1. MgO in Fm-3m, (110) surface, 9.0 Å film: GGA-PBEsol (remark: doubtful: it includes the strain energy of another functional's geometry) surface energy γ 2.30 J m⁻² [expt.: MgO (Fm-3m): mean surface energy = 1.04 J/m² (powder, heat of solution)]
2. ordered Ge0.75Si0.25 in P63mc, aluminum replacing germanium (next to 1 Ge and 3 Si), biaxial ε∥ = -1.6% on (0001), 4.17% Al: GGA-PBEsol lattice parameter a 3.903 Å, lattice constant c 13.15 Å, average distance from the impurity site to the 4 nearest atoms 2.414 Å, atomic volume change ΔΩ/Ω0 0.537 %
3. NiB in Cmcm, (001) surface, 4.5 Å film: LDA vacuum work function 5.52 eV
4. Ni3Au2 in R-3m, (10-11) surface, 9.4 Å film: GGA-PBE total magnetic moment per atom 0.35 μB/atom
5. Ni-Al compound NiAl3 in P21/m, (0 1 0) face, 7.2 Å slab: GGA-PBEsol (remark: doubtful) density of states within about 0.2 eV of the Fermi energy 0.506 states/eV per atom
6. epsilon-InAu3 (1 0 0), 9.4 Å slab: GGA-PBE (remark: doubtful: it includes the strain energy of another functional's geometry) surface energy γ 0.48 J m⁻²
7. calcium cadmium iodide (CaCdI4) in P2/m, ultrathin sheet, 3-layer: PBE+D3(BJ) cleavage energy Ecl 0.22 J m⁻²
8. BaSrCuO3 in Pmmn, (100) surface, 3.7 Å film: GGA-PBE calculated energy gap 0.00 eV
9. titanium iridium oxide (TiIrO4) in Cmmm, (1 0 0) face, 12.8 Å slab: PBEsol+U calculated energy gap 0.00 eV
10. hexagonal-diamond Ge (0001), film thickness: 16.7 Å, termination: H: HSE06 calculated energy gap 0.52 eV
11. Li4C2SO5 in C2: GGA-PBEsol volume per atom 10.9 Å3/atom
12. Rh-Pt compound RhPt in R-3m, (11-20) face, 5.4 Å slab: GGA-PBEsol vacuum work function 5.20 eV